Computed values

Gd3Os [Pnma], (010) surface by DFT (r2SCAN) => work function 2.68 eV
ZnSiBi2 [I-42d] by HSE06+D3 => theoretical band gap 0.00 eV